isolated O⁰–Xe⁰ atom pair, lowest electronic state found, relative to the separate atoms by scalar-relativistic CCSD(T) (remark: not checked against measurements) -> interaction energy ΔE_int at 0.2 Å 7911.5 eV, interaction energy ΔE_int at 0.25 Å 4877.8 eV, interaction energy ΔE_int at 0.3 Å 3221.1 eV, interaction energy ΔE_int at 0.35 Å 2246.8 eV, interaction energy ΔE_int at 0.4 Å 1616.6 eV, interaction energy ΔE_int at 0.45 Å 1177.4 eV
breaking of the Ge-Ge bond by HF in aqueous solution (SiGe modeled as the cluster GeH(SiH₃)₂-GeH₃), 3 further explicit waters, etchant at 1 mol/L, direct path with no adduct by ωB97M-V/SMD//B3LYP-D4 (remark: this method missed its lab check; the change with temperature is unreliable; ωB97M-V's barriers for Ge and SiGe are far above those from measured etch rates) -> Δ‡G at 80 °C (greatest increase from the reactants or any preceding local minimum) 179.4 kJ mol⁻¹, per-bond log10 TST rate (rate in s⁻¹) for 1 M etchant at T = 80 °C -13.7
Ir (Fm-3m), kink in the step along [011] on the (100) surface, unreconstructed, from the vicinal (11 -2 1) surface with kinks 8.1 Å apart and terraces 9.9 Å wide by LDA on rescaled PBEsol geometries (remark: the same calculation in r2SCAN+rVV10 missed its lab check) -> energy cost of forming a single kink 315 meV, average thermal kink spacing estimated at 25 °C for non-interacting kinks 29000 nm, average thermal kink spacing estimated at 200 °C for non-interacting kinks 310 nm, average thermal kink spacing estimated at 400 °C for non-interacting kinks 31 nm
monoclinic hafnium dioxide (P2₁/c), silicon–vacancy defect pair (Si_Hf–V_O), in its lowest form at each charge by DD-r2SCAN (remark: not checked against measurements) -> minimum principal component of the elastic dipole tensor, charge state +2, Fermi level at the valence band maximum (positive for expansion) -17.2 eV, intermediate principal double-force moment of the defect (elastic dipole, positive = expansive), charge +2, Fermi level at the top of the valence band -6.8 eV, highest principal component of the elastic dipole tensor, P_max (charge state +2, Fermi level at the valence band maximum, positive for expansion of the host) 10.9 eV
adsorbed O₂ on Ru(101̄5) with preadsorbed O at 8.9 atoms/nm², 1.35 nm² cell by RPBE//rev-vdW-DF2 (remark: the same calculation in rev-vdW-DF2 missed its lab check on clean surfaces; the layer rearranges into a higher form than its reference, and a lower one may exist; the search may have missed a lower arrangement of the layer) -> binding energy to the surface (negative if bound) -0.70 eV
dissociation of AlH₂(OH)⁻ into AlH(OH)⁻ and H in the gas phase by ωB97M-V//ωB97X-D3(BJ) (remark: not checked against measurements; the ion is at best metastable) -> energy of dissociation at 0 K 2.46 eV
gaseous (CH3)2CNC(CH3)NC(CH3)3 by ωB97M-V//ωB97X-D3(BJ) (remark: not checked against measurements) -> adiabatic ionisation potential (AIP) 7.71 eV
cluster of 3 Bi atoms on the 2×1-reconstructed Si(100) surface with one H adsorbed on each dimer atom, lowest flat-lying form by r2SCAN+rVV10 -> shortest Bi-Bi bond length in the cluster 2.84 Å, shortest distance to a surface H atom 2.89 Å, cluster net charge from Bader analysis 0.09 e, cluster-projected net spin moment, Hirshfeld scheme 0.9 μB, cluster/support interaction energy with the isolated cluster kept at its adsorbed geometry (positive for attraction) 0.41 eV
a-InGaZnO (In:Ga:Zn = 5:1:6), O atom (bonded to 3 In; 3.54 Å from the defect) at an O vacancy holding one H (charge +1; as H on metal; the missing O was bonded to 4 In; nearest metals In at 1.9 Å, In at 2.3 Å, In at 2.3 Å, In at 2.4 Å and In at 3.8 Å) by LAK on r2SCAN geometries (remark: such values missed their lab check; a learned potential made the glass) -> C_Q(¹⁷O) 2.98 MHz
a-In-Zn-O (cation ratio In:Zn = 1:3), In atom (bonded to 6 O; 3.65 Å from the defect) at interstitial H (charge -1; as a hydroxyl; nearest metals Zn at 2.3 Å, Zn at 2.5 Å, Zn at 2.6 Å, In at 2.7 Å and Zn at 3.0 Å) by r²SCAN (remark: not checked against measurements; a learned potential made the glass; it may ionize in a larger cell; metals trap two of the electrons, and in HSE06 such forms are almost never as stable as charge +1; without the cell's charged background, about 0.2 eV higher per unit of positive charge; with the core hole its sign may differ) -> initial-state indium 1s core-electron binding energy minus its mean value in the film without defects 0.00 eV, initial-state chemical shift of the In 1s XPS binding energy from the same atom's defect-free value 0.06 eV
O transport along the Σ11 (113)/[11̄0] symmetric tilt grain boundary in face-centred cubic Rh by r²SCAN (remark: this method missed its lab check) -> migration activation energy Em of the O interstitial along [11̄0] 0.75 eV, migration activation energy Em of the O interstitial along [332̄] 1.48 eV
amorphous-phase InGaZnO₄, Zn atom (bonded to 4 O; 3.82 Å from the defect) at an O vacancy (charge +2; the missing O was bonded to 1 In, 1 Ga and 1 Zn; nearest metals Zn at 2.0 Å, Ga at 2.3 Å, In at 2.5 Å, Ga at 3.1 Å and Ga at 3.3 Å) by r²SCAN (remark: such values missed their lab check; a learned potential made the glass) -> ⁶⁷Zn quadrupole coupling constant (C_Q) -10.3 MHz, EFG asymmetry parameter η 0.76
wurtzite GaN with Sc on 33.3% of the cation sites, (0001) film at +1% biaxial strain, one quasi-random Ga32Sc16N48 cell, lowest unconstrained path found for polarization reversal in 48 formula units by r²SCAN (remark: not checked against measurements) -> ferroelectric switching energy barrier 76.2 meV per formula unit
amorphous ZrSiO4, one He atom by transition-state theory on r2SCAN on r2SCAN+rVV10 geometries (remark: the same calculation in r2SCAN+rVV10 missed its lab check on average over such films; a learned potential made the glass; uncertain by an order of magnitude or more; a real film may be far more permeable) -> log₁₀[P/(mol m⁻¹ s⁻¹ Pa⁻¹)] for the dilute gas at 25 °C, 5-cell median -26.3, log₁₀[P/(mol m⁻¹ s⁻¹ Pa⁻¹)] for the dilute gas at 200 °C, 5-cell median -21.4, log₁₀[P/(mol m⁻¹ s⁻¹ Pa⁻¹)] for the dilute gas at 400 °C, 5-cell median -19.0, log₁₀[P/(mol m⁻¹ s⁻¹ Pa⁻¹)] for the dilute gas at 900 °C, 5-cell median -16.6
the gas-phase ligand exchange NbF5 + TiCl4 → NbClF4 + TiCl3F by collision-limit rate theory on r2SCAN-D4//ωB97X-D3(BJ) (remark: not checked against measurements; no saddle was found, and the real rate may be far lower; one step's saddle wasn't found in DFT) -> log10 of an upper limit on the rate constant (cm³ molecule⁻¹ s⁻¹) at 100 °C in the high-pressure limit -9.7, log10 of an upper limit on the rate constant (cm³ molecule⁻¹ s⁻¹) at 200 °C in the high-pressure limit -9.7, log10 of an upper limit on the rate constant (cm³ molecule⁻¹ s⁻¹) at 300 °C in the high-pressure limit -9.6, log10 of an upper limit on the rate constant (cm³ molecule⁻¹ s⁻¹) at 400 °C in the high-pressure limit -9.6
wurtzite AlN (P63mc), Ge on Al's site next to a vacancy of Al, in its lowest form at each charge by r²SCAN (remark: not checked against measurements) -> algebraically smallest eigenvalue of Pij, the elastic dipole tensor, in the 0 charge state (positive if the crystal expands) 3.6 eV, second-largest principal component of the elastic dipole tensor for charge state 0 (positive if the defect expands the lattice) 3.6 eV, maximum eigenvalue of the elastic dipole tensor Pij for q = 0 (positive = expansive) 7.1 eV
a-InGaZnO (In:Ga:Zn = 10:1:1) with one O atom replaced by F, at an O site originally bonded to Ga at 1.87 Å, In at 2.19 Å, In at 2.31 Å by HSE (remark: a learned potential made the glass; not checked against measurements; one site in one model; includes a lasting rearrangement of the glass) -> (+/-) transition level below the conduction band -1.43 eV
free-standing ZrO₂ slab (parent phase: polar orthorhombic Pca21, orientation: (111), cation layers: 5), polar axis c, with 1 × (O replaced by N on the positive face and H⁺ added on the negative face) per 46 Å² cell by r2SCAN+rVV10 (remark: not checked against measurements) -> mean cation q_Bader (cation layer 1 from the +P face) 2.63 e, mean cation q_Bader (cation layer 2 from the +P face) 2.65 e, mean cation q_Bader (cation layer 3 from the +P face) 2.68 e, mean cation q_Bader (cation layer 4 from the +P face) 2.68 e, mean cation q_Bader (cation layer 5 from the +P face) 2.66 e
P solute atom in the Σ9 (221)/[11̄0] symmetric tilt GB of face-centred cubic Cu, most stable site, one solute atom per 0.77 nm² by r²SCAN -> distance between the phosphorus solute and its closest copper neighbor 2.30 Å, net atomic charge of the P solute (Bader) -0.60 e, volume of the Voronoi polyhedron around the P solute 11.2 Å^3
zinc-blende AlP (F-43m), interstitial N by r²SCAN -> nearest-neighbour N–P distance, charge state +2 1.65 Å, nearest-neighbour N–P distance, charge state 0 1.66 Å, nearest-neighbour N–P distance, charge state -1 1.72 Å
O3 adsorbed on a free monolayer of WS2, coverage 0.72 per nm², intact by r2SCAN+rVV10 (remark: not checked against measurements) -> ΔE_ads (negative means binding) -0.28 eV
pristine Mo(110), reaction [C6H5N]H* + TaCl5 → [C6H5N]TaCl4* + HCl at a full inhibitor layer of aniline (bound by aniline → C6H6N* + ½ H2; 2.6 per nm²), 1.54 nm² cell, gas at 10 Pa by transition-state theory on r2SCAN+rVV10 (remark: not checked against measurements; with estimated vibrations) -> log10[k_des(product) (s⁻¹)] at 400 °C 12.3, decadic logarithm of the reaction probability per incident molecule at 400 °C -6.7
a-Ga-Zn-O (cation ratio Ga:Zn = 1:2), Zn atom (bonded to 5 O; 3.26 Å from the defect) at interstitial H (charge -1; as H on metal; nearest metals Zn at 1.6 Å, Zn at 1.8 Å, Ga at 2.8 Å, Ga at 2.9 Å and Ga at 3.1 Å) by HSE06 on r2SCAN geometries (remark: such values missed their lab check; a learned potential made the glass; usually not the lowest form at this charge) -> ⁶⁷Zn quadrupole coupling constant (C_Q) 16.9 MHz
isolated Cu⁰–I⁰ atom pair, lowest electronic state found, relative to the separate atoms by scalar-relativistic r2SCAN (remark: not checked against measurements) -> interaction energy ΔE_int at 2.2 Å -3.056 eV
non-polar orthorhombic (Pbcn) ZrO2 with Sc on 6.25% of the cation sites and F on 3.12% of the anion sites, stress-free, one quasi-random Zr30Sc2O62F2 cell by r2SCAN+rVV10 -> ECN(F) 2.8, mean bond distance of F to its bonded neighbours 2.220 Å
Co(NO) on Co/Si-terminated CoSi(100) in the presence of preadsorbed silicon (15.4 × 10¹⁴ atoms/cm²), 1.17 nm² cell by rev-vdW-DF2 (remark: the surface itself rearranges) -> net charge of the adsorbed species by Bader analysis -2.16 e, change in surface work function after adsorption 0.21 eV, ω_max of the adsorbate (harmonic) 760 cm^-1
the gas-phase dissociation GaMe2(NH3) → GaMe(NH3) + CH3 by CCSD(T)//ωB97X-D3(BJ) (remark: not checked against measurements) -> ΔE_diss(0 K) 1.65 eV
the Σ3 (110) twist grain boundary in diamond-cubic Ge by GGA-PBEsol (remark: not checked against measurements) -> ideal work of separation 1.67 J/m^2
loss of I⁻ from InOI on gas-phase electron attachment to leave neutral InO by r2SCAN-D4//ωB97X-D3(BJ) (remark: not checked against measurements) -> thermochemical threshold at 0 K -0.69 eV
θ-Al2O3 (C2/m), F on O's site next to interstitial H, charge 0, at a 3-fold site of O, C1 symmetry, atom: the defect's H, with 2 Al as neighbours by r²SCAN -> on-site force constant along the stiffest axis (all other atoms fixed) 14.6 eV/Å², intermediate principal value of the onsite force-constant tensor Φii (all other atoms clamped) 10.4 eV/Å², smallest eigenvalue of the on-site force-constant matrix with all other atoms held fixed 5.16 eV/Å², harmonic ZPE(H) − ZPE(D) 87 meV
surface reaction Ta(NH)Cl₄(a) → TaNCl₄(a) + H(a) on the N termination of ε-TaN(101̄1) by harmonic transition-state theory on rev-vdW-DF2 (remark: this method missed its lab check on barriers; the barrier may be far too high, as the path may not begin at the reactant's lowest pose) -> log10 kb (s⁻¹ per site, unit coverages) at 300 °C -2.2
gas-phase reaction Zn(NiPr2)2 → Zn(NHiPr)(NiPr2) + propene by ωB97M(2)//PBE0-D3(BJ) (remark: not checked against measurements) -> ΔH‡_298K for a single step 259.7 kJ mol⁻¹